Calculated properties

Task: estimate the DFT-PBEsol result for BaPbSn2O6 (Pmm2, no. 25).
Answer: formation enthalpy -1.89 eV/atom

Task: estimate the SevenNet-0 (machine-learned potential) result for Sn3HfF10 (Pmmm, no. 47).
Answer: formation enthalpy -2.66 eV/atom

Q: What does MS2 give for SnReTe4 (P2/m, no. 10) (remark: doubtful: it includes the strain energy of another functional's geometry)?
A: The formation enthalpy is 0.02 eV/atom.

Q: What does DFT-PBEsol give for RuNbO4 (Cmmm)?
A: The formation enthalpy is -1.89 eV/atom.

Q: What does DFT-PBE give for ZnSiN2 (R3m, no. 160) (remark: doubtful: it includes the strain energy of another functional's geometry)?
A: The formation enthalpy is -0.41 eV/atom.

Task: estimate the DFT (r2SCAN) result for Hf2Ta3C5 (R-3m) (remark: doubtful: it includes the strain energy of another functional's geometry).
Answer: formation enthalpy -0.93 eV/atom

Q: What does PBEsol+D3 give for ordered InSe0.75S0.25 (P-6m2, no. 187) (remark: doubtful: it includes the strain energy of another functional's geometry)?
A: The formation enthalpy is -0.51 eV/atom.

Q: What does DFT-PBEsol give for CoRu2Cu (P-6m2) (remark: doubtful: it includes the strain energy of another functional's geometry)?
A: The formation enthalpy is 0.22 eV/atom.

Q: What does PET-OMat-S (machine-learned potential) give for TiNbCrN3 (P-3m1, no. 164) (P-3m1 configuration, 0% heteroatomic pairs)?
A: The formation enthalpy is -1.05 eV/atom.

Q: What does DFT (r2SCAN) give for RbLiNb2O6 (R3) (remark: doubtful: it includes the strain energy of another functional's geometry)?
A: The formation enthalpy is -2.78 eV/atom.

Q: What does DFT (LDA) give for NiHgAsBr (P3m1, no. 156)?
A: The formation enthalpy is -0.19 eV/atom.

Task: estimate the rVV10 result for TaWSSe3 (P3m1, no. 156).
Answer: formation enthalpy -0.67 eV/atom